Simulation summary

PbCdI4 (P3m1) ((0001) plane strained biaxially by +2.4%) was studied in PBE+D3(BJ) (remark: without LO-TO splitting), where its highest phonon wavenumber at q = 0 (without LO–TO splitting) equals 129 1/cm.
ordered PdGe0.25Si0.75 (Cmc21) was studied in DFT-r2SCAN, where its average DOS within approximately ±0.4 eV of the Fermi level equals 0.254 states/eV per atom.